Compound & Space group & Theory & Density [g/cc] & Cohesive energy [eV/atom] & measured \\
\hline
tetragonal silver orthophosphate (Ag3PO4) & P-4b2, No. 117 & DFT (r2SCAN) & 6.33 & 4.13 & Ag3PO4 (cubic, P-43n): density 6.37 g/cm³ (298 K) \\